DFT results

## MgZnGa [I4mm]
DFT-HSE06 results
remark: doubtful: it includes the strain energy of another functional's geometry
formation energy from the elements: -0.01 eV per atom

## SrPd2GaP [I4mm]
PET-OMAD-S (machine-learned potential) results
Voigt–Reuss–Hill shear modulus: 34.92 GPa
Young's modulus E in the Hill approximation: 92.25 GPa
C11: 136.5 GPa
C12: 40.71 GPa
C13: 74.79 GPa
C33: 123.2 GPa

## ZnO2 [Pa-3], +1% biaxial strain in the (110) plane, other dimensions held
DFT-HSE06 results
calculated Eg^dir: 4.518 eV

## trigonal Ga₂AlN₂Sb [P3m1]
revTPSS results
remark: doubtful: it includes the strain energy of another functional's geometry
formation energy from the elements: -0.45 eV per atom

## orthorhombic Cd₂Pb₃S₃Se₂ [Imm2]
DFT-r2SCAN results
remark: without LO-TO splitting
highest phonon wavenumber at q = 0 (without LO–TO splitting): 250 1/cm

## LiNbO3-type ZnSnO3 [R3c], +1% biaxial strain in the (11-20) plane
PET-OMAD-S+D3(BJ) (machine-learned potential) results
strain energy per atom: 1.924 meV atom⁻¹
average of the two in-plane principal stresses (tension taken as positive): 2.716 GPa

## orthorhombic Ti₃Pt₂PdIn₂Al [Amm2]
DFT-HSE06 results
formation energy from the elements: -0.77 eV per atom

## Ti4CoNi7 [P2/m]
PBEsol+SOC results
DOS within ~0.4 eV of EF: 1.341 states/eV per atom

## TaNiGa [F-43m], +2% biaxial strain in the (001) plane, other dimensions held
optB88-vdW results
calculated Eg^dir: 0.160 eV

## V4Al3 [I4/mmm]
DFT-PBEsol results
bulk modulus B0: 150 GPa

## rhombohedral nickel(II) stannate (NiSnO₃) [R3̄]
B3LYP results
cell volume per atom: 11.4 Å3/atom

## orthorhombic calcium disulphide (CaS₂) [Immm]
DFT-HSE06 results
calculated Eg^dir: 2.891 eV

## orthorhombic niobium hemicarbide (Nb₂C) [Pnnm]
DFT-PBEsol results
electron-phonon resistivity at 300 K: 18.7 uOhm cm
measured: Nb2C (hcp, P63/mmc): resistivity = 65 μΩ cm (298 K)

## orthorhombic CsZn₂GaSe₄ [I222]
r²SCAN+D3(BJ)-ATM results
remark: without LO-TO splitting
highest phonon wavenumber at q = 0 (without LO–TO splitting): 341 1/cm

## rhombohedral RbNbCl₆ [R3̄], at 8 GPa
optB88-vdW results
cell volume per atom: 21.6 Å3/atom

## orthorhombic ordered HfSi₀.₇₅Ge₀.₂₅ [Pmm2]
r²SCAN+SOC results
cell volume per atom: 20.2 Å3/atom